First-principles data

Calculations on an interstitial C atom close to the interface between SiO$_{2}$ and 4H-SiC(1$\bar{1}$00) (0.1 Å into the amorphous SiO2 from interface 1, bonded to 1 C + 1 O + 1 Si at charge +2, bonded to 1 C + 3 Si at charge -2) with HISS (remark: one site in one model; a metastable level in HSE06; the same calculation in HSE06 missed its lab check) yield a defect level (+2/+1) above E$_{V}$ of 4H-SiC of 1.19 eV.